DFT results

Calculations on Y$_{2}$SmTl$_{3}$Se$_{6}$ in C2/m with hybrid DFT (HSE06) (remark: 4f levels left out) yield a calculated direct gap E$_{g}$^dir of 2.25 eV, a calculated E$_{gap}$ with SO coupling of 1.71 eV and a calculated lowest direct bandgap including spin-orbit interaction of 2.05 eV.